{"formula": "hexagonal LaZnSi(11-20) surface", "sg": "P-6m2, No. 187", "case": "film thickness 16.7 Å", "xc": "r²SCAN+SOC", "density of states within about 0.2 eV of the Fermi level [states/eV per atom]": 0.752}
{"formula": "tetragonal Cs2Cd2AsBi", "sg": "P4mm, No. 99", "case": "Al_Cd, on 1 of 8 sublattice sites", "xc": "r2SCAN", "lattice constant a [Å]": 4.930, "lattice constant c [Å]": 8.781, "mean distance from the doped site to its 4 nearest neighbours [Å]": 2.768, "change in volume per atom [%]": 0.290}
{"formula": "hexagonal HfV6P4", "sg": "P-6m2, No. 187", "xc": "optB88-vdW", "remark": "doubtful: the average over energy may be far from the value at the Fermi level itself, and can even change the other way", "density of states within about 0.4 eV of the Fermi level [states/eV per atom]": 0.857}
{"formula": "triclinic AgTl2AsSe4", "sg": "P1, No. 1", "case": "neutral As_Se (site 3 of 4), 32-atom simulation cell", "xc": "MS1", "theoretical widest gap near the Fermi level [eV]": 0.725, "theoretical gap between filled and empty levels [eV]": 0.185}
{"formula": "tetragonal Y2Sc4Ge3O2", "sg": "I4/mmm, No. 139", "xc": "SevenNet-0 (machine-learned potential)", "formation energy [eV/atom]": -1.71}
{"formula": "tetragonal CoIn5(100) surface", "sg": "I4/mcm, No. 140", "case": "film thickness 10.4 Å", "xc": "HSE06", "work function [eV]": 4.02}
{"formula": "hexagonal Hf4C2SbTe", "sg": "P-6m2, No. 187", "xc": "r²SCAN+SOC", "density of states within about 0.4 eV of the Fermi level [states/eV per atom]": 0.308}
{"formula": "monoclinic HfSnS2Te2", "sg": "P2/m, No. 10", "xc": "r²SCAN+D3(BJ)", "density of states within about 0.2 eV of the Fermi level [states/eV per atom]": 0.152}
{"formula": "orthorhombic RbCO2(010) surface", "sg": "Pbam, No. 55", "case": "film thickness 5.6 Å", "xc": "TASK", "work function [eV]": 3.16}
{"formula": "Ta2NbGa2", "sg": "P4/mbm", "case": "W substituting for Ta, 1 in 12", "xc": "mBEEF", "density of states within about 0.4 eV of the Fermi level [states/eV per atom]": 0.352}
{"formula": "tetragonal RbKTlFeO4", "sg": "I-4, No. 82", "xc": "N12", "remark": "not the ground state", "theoretical band gap [eV]": 0.00}
{"formula": "tetragonal Sc9ZrAl2", "sg": "P4/mmm, No. 123", "case": "Si_Al, on 1 of 4 sublattice sites", "xc": "MACE-MPA-0 (machine-learned potential)", "substitution energy [eV]": -0.39}
{"formula": "BiSbTe3", "case": "neutral Te_Bi in a sheet, 20-atom simulation cell", "xc": "r2SCAN", "height between the outermost atoms [Å]": 7.654, "mean outward shift of the defect site's first shell of neighbours [Å]": 0.049, "largest shift of a host atom [Å]": 0.503}
{"formula": "orthorhombic BiF3", "sg": "Cmcm, No. 63", "xc": "optPBE-vdW", "theoretical smallest direct gap [eV]": 5.097}
{"formula": "hexagonal Pt3B", "sg": "P6_322, No. 182", "case": "P_B, on 1 of 6 sublattice sites", "xc": "WC", "remark": "doubtful: it includes the strain energy of another functional's geometry", "substitution energy [eV]": 0.36}
{"formula": "Ta4WCr", "sg": "P4/mmm", "xc": "PBEsol", "volume [Å³/atom]": 16.2}